First-principles data

## orthorhombic Mn-Fe-Co compound MnFe3Co2 [Cmmm, No. 65]
vdW-DF-cx results
net magnetic moment μ: 2.2 Bohr magnetons per atom

## tetragonal Zr-Ti-Ag compound ZrTiAg (100) [P4/nmm, No. 129], 10.4 Å thick film
r2SCAN+D3(BJ)-ATM results
E_surf: 2.1 J/m2

## orthorhombic VNbO4 (vanadium niobium oxide) [Cmm2, No. 35], (100) slab, 6.6 Å thick film
PBEsol+DMFT results
largest long-lived d-shell local moment in the paramagnetic state: 1.581 Bohr magnetons
max. d-shell μ_inst: 2.083 Bohr magnetons
m*/m_band: 3.598

## orthorhombic ZrTaAlC (zirconium tantalum aluminum carbide) [Imm2, No. 44]
GGA-PBEsol results
ΔHf: -0.7 eV atom⁻¹

## tetragonal Ba-Pd-Zn compound Ba3Pd4Zn4 [I-42m, No. 121], In incorporated on the Zn sublattice (In(Zn)), substitution level 1/12
GGA-PBEsol results
substitutional energy: -0.2 eV

## monoclinic Zr-Zn-In compound Zr4Zn2In5 [P2/m, No. 10]
HSE12s results
density of states N(E) averaged over approximately EF ± 0.4 eV: 0.319 states/eV per atom

## trigonal Hf2SnS6 (hafnium tin sulfide) [P-31m, No. 162], 2D slab, 2-layer-thick film
rVV10 results
cleaving energy: 0.4 J/m2

## CuNbO3 [R-3]
r²SCAN results
remark: doubtful
orientationally averaged effective hole mass (harmonic average): 4.713 m0

## hexagonal Gd-Cd compound GdCd2 (11-20) [P6/mmm, No. 191], 4.9 Å thick film
r²SCAN results
E_vac − EF: 4.0 eV

## Zr4NbAu3 [P4/mmm]
r²SCAN results
density of states N(E) averaged over approximately EF ± 0.4 eV: 1.046 states/eV per atom

## monoclinic Ba4GeBr4 [C2/m, No. 12]
PET-MAD-S 1.6 (machine-learned potential) results
cell volume per atom: 44 Å³/atom

## hexagonal Mn2IrN (manganese iridium nitride) [P-6m2, No. 187]
MACE-MPA-0 (machine-learned potential) results
G_VRH: 158.7 GPa
modulus of elasticity (Hill average): 398.5 GPa
elastic constant C11: 450.1 GPa
elastic constant C12: 140.5 GPa
elastic constant C13: 159.1 GPa
elastic constant C33: 673.5 GPa

## monoclinic Pd8SbP2 (100) [C2/m, No. 12], 3.5 Å thick film
LDA results
E_vac − EF: 4.8 eV

## orthorhombic FeCoSi (iron cobalt silicide) [Pnma, No. 62], (010) slab, 3.7 Å thick film
HISS results
computed band gap Eg: 0.0 eV

## tetragonal FeCuO (iron copper oxide) [P4/nmm, No. 129]
rVV10 results
remark: not the ground state
density of states N(E) averaged over approximately EF ± 0.2 eV: 0.741 states/eV per atom
degree of spin polarisation around EF: -53.74 %
G_VRH: 29.43 GPa
modulus of elasticity (Hill average): 80.21 GPa
elastic constant C11: 158.7 GPa
elastic constant C12: 66.20 GPa

## tetragonal Sr2Pd4As3 (strontium palladium arsenide) [I-4m2, No. 119], (100) slab, 6.4 Å thick film
LDA results
E_vac − EF: 3.8 eV